We ran DFT-HSE06 on the Pt₂Ni₅(100) surface in C2/m, No. 12 (d_slab = 4.0 Å) and found that its DOS within ~0.2 eV of E_F is 0.150 states/eV per atom, its DOS spin polarization near E_F is 53.92 % and its largest atomic spin magnetic moment is 1.360 μB.
When the SiSn(001) surface in I2₁3, No. 199 (d_slab = 3.6 Å, hydrogen termination) is calculated with DFT-r2SCAN, the slab thickness between the outermost non-H nuclei is 1.681 Å and the shortest distance between non-H atoms is 2.337 Å.
When the TiCu₂(100) surface in Cmcm, No. 63 (d_slab = 11.8 Å) is calculated with EAM (force field), the E_surf is 1.61 J/m^2.
When Bi_Mn in FrMnCl₃ in P6₃/mmc, No. 194 (substituted fraction x = 1/6) is calculated with DFT-HSE06, the calculated max. energy gap near E_F is 2.218 eV, the calculated occupied-unoccupied gap is 1.950 eV, the cell spin magnetic moment is 24 μB and the largest atomic spin magnetic moment is 4.563 μB.
We ran DFT-r2SCAN on InGa₄Te₇ in Pmn2₁, No. 31 and found that its a is 17.24 Å, its b-axis lattice constant is 7.033 Å and its c lattice constant is 6.887 Å.
We ran r2SCAN+D3(BJ)-ATM on V_Br⁰ (5-fold site) in Cs₅Br₃I₂ in C2/m, No. 12 (supercell of 30 atoms) and found that its cell spin magnetic moment is 1 μB and its largest atomic spin magnetic moment is 0.030 μB.
When LaNiGa₃ in I4̄m2, No. 119 is calculated with DFT-PBEsol, the formation energy from the elements is -0.57 eV per atom.
When the Nb₅Te(010) surface in Cmmm, No. 65 (d_slab = 13.7 Å) is calculated with DFT-r2SCAN, the work function is 4.87 eV.
When TiAl₂Cu₂ in R3̄m, No. 166 is calculated with MACE-MPA-0 (machine-learned potential), the mean atomic volume is 14.3 Å³ per atom.
When the Li₂PbGeSe₄(100) surface in I4̄2m, No. 121 (d_slab = 6.8 Å) is calculated with optPBE-vdW, the electron affinity (EA) is 4.43 eV.
We ran rMS-RPBEl on the Sr₂GeAsSb(010) surface in P1̄, No. 2 (d_slab = 14.0 Å) (remark: doubtful: it includes the strain energy of another functional's geometry) and found that its E_surf is 0.17 J/m^2.
When V_Nb⁰ (site 1 of 2) in TaNbC₂ in P1̄, No. 2 (supercell of 32 atoms) is calculated with DFT-PBEsol, the DOS within ~0.4 eV of E_F is 0.314 states/eV per atom.
When iron germanide in Pm3̄m, No. 221 is calculated with DFT (LDA) (remark: doubtful), the DOS within ~0.4 eV of E_F is 0.606 states/eV per atom.
When SrSnO₂ in Pmmn, No. 59 is calculated with r2SCAN0, the calculated band gap E_g is 2.75 eV.
When Al_Cd (site 1 of 2) in MgCdHgS₃ in P3m1, No. 156 (substituted fraction x = 1/8) is calculated with DFT-HSE06, the calculated max. energy gap near E_F is 1.103 eV and the calculated occupied-unoccupied gap is 0.000 eV.
When the GeSiC(100) surface in I4̄m2, No. 119 (d_slab = 5.0 Å) is calculated with DFT-PBEsol, the E_surf is 1.51 J/m^2.